Within N12, GaMoO3 in C2/c (remark: not the ground state) is found to have a maximum local spin moment of 2.442 Bohr magnetons.

Within MS-PBEl, AlFe2Mn in I4/mmm is found to have a maximum local spin moment of 2.207 Bohr magnetons.

CrPO5 in P4/n was studied in PBEsol+U+SOC, where its maximum local spin moment equals 1.192 Bohr magnetons and its magnitude of the largest atomic orbital magnetic moment equals 0.023 Bohr magnetons.

Within r2SCAN+D3(BJ), a Sb atom occupying a Se lattice site (Sb_Se) (site 1 of 3) in SeS in P1 (1 of 12 replaced) is found to have a maximum local spin moment of 0.315 Bohr magnetons.